Crystal & Space group & System & Functional & Remark & Result & measured \\
\hline
Al$_2$InP$_2$Sb & I$\bar{4}$m2 & - & GW (G₀W₀@PBE) & - & computed lowest direct bandgap 1.633 eV & - \\
AuGaTi & F$\bar{4}$3m & (001)-plane biaxial strain: -3.6% & PBEsol & - & computed band gap 0.55 eV & - \\
ordered ZnSe$_{0.8}$Te$_{0.2}$ & R3m & - & Stillinger-Weber (force field) & - & frequency of the lowest Γ-point optical mode (negative values denote imaginary frequencies) 39.83 cm⁻¹ & - \\
SiZn$_5$ & P$\bar{6}$2m & - & PBEsol & - & ρ$_{calc}$ 6.732 g/cc; average nearest-neighbor distance 2.643 Å; a 4.578 Å; unit-cell parameter c 4.825 Å; average nearest-neighbor distance at the 12-coordinate Zn site 2.749 Å & - \\
C$_5$TaTi$_4$ & I4/m & - & LDA & - & density of states within about 0.2 eV of the Fermi energy 0.236 states/eV per atom & - \\
Ag8BC3 & Pm-3m & - & PET-OMAD-S (machine-learned potential) & - & formation energy from the elements 1.28 eV per atom & - \\
AlLiO$_8$Se$_2$ & C2/m & - & DD-r2SCANH & - & computed band gap 7.36 eV & - \\
Al$_2$LaSi$_2$ & P$\bar{3}$m1 & - & PET-MAD-S 1.6 (machine-learned potential) & - & atomic volume 21.9 A^3/atom & - \\
GaIn$_2$N$_5$Sc$_2$ & C2/m & - & r2SCAN & - & atomic volume 11.6 A^3/atom & - \\
FeCo2Ga & Fm-3m & +2.4% biaxial strain in the (001) plane & PBEsol & without LO-TO splitting & maximum zone-center phonon frequency (no LO-TO splitting) 258 cm⁻¹ & - \\
AlBiO$_3$ & R$\bar{3}$ & - & r2SCAN+D3(BJ) & without LO-TO splitting & maximum zone-center phonon frequency (no LO-TO splitting) 746 cm⁻¹ & - \\
In4Ga3P3As4 & R3m & - & revTPSS & doubtful: it includes the strain energy of another functional's geometry & formation energy from the elements -0.20 eV per atom & - \\
AsCu$_4$ & I4/m & uniaxially strained by +1.2% along [110] & r2SCAN+D3(BJ) & - & atomic volume 12.2 A^3/atom & - \\
rhombohedral graphite (C) & R$\bar{3}$m & shear strain of +1.12% between the [1$\bar{1}$00] and [11$\bar{2}$0] directions & r2SCAN+rVV10 & without LO-TO splitting & maximum zone-center phonon frequency (no LO-TO splitting) 1601 cm⁻¹ & unstrained C (diamond, Fd-3m): highest zone-centre phonon 1332 cm⁻¹ (single crystal, T2g, Raman) \\
Ag$_2$AlAsS$_4$ & P1 & (001)-plane biaxial strain: +2.4% & r2SCAN & - & computed lowest direct bandgap 1.544 eV & - \\
Ba$_{10}$LaMg & I4/mmm & - & r2SCAN & - & elastic constant C$_{33}$ 8.30 GPa; elastic constant C$_{44}$ 10.07 GPa; VRH Poisson's ratio 0.271; longitudinal wave speed c$_L$ in a polycrystal 2.026 km/s; polycrystalline transverse sound velocity 1.136 km/s; Debye temperature derived from elastic moduli 97.40 K & - \\